Al4SiC4 (space group P63mc) (+3% uniaxial strain along [1-100], other dimensions held) was studied in PET-OMat-S+D3(BJ) (machine-learned potential) (remark: without LO-TO splitting), where its highest zone-center phonon equals 872 cm⁻¹.
La4O8Pt3 (space group I4/mmm) (constrained to the La4Ni3O8 lattice) was studied in DFT (PBEsol) (remark: without LO-TO splitting), where its highest zone-center phonon equals 821 cm⁻¹.